DFT results

Within SCAN0, Cu2Bi2HfO4S2 (Fmmm, #69) is found to have a computed energy band gap of 2.36 eV.

A lead dopant on an indium site (site 2 of 4) in AuInSn (Cm, #8) (1/12 substitution) was studied in DFT-HSE06, where its substitution energy E_sub equals 0.46 eV.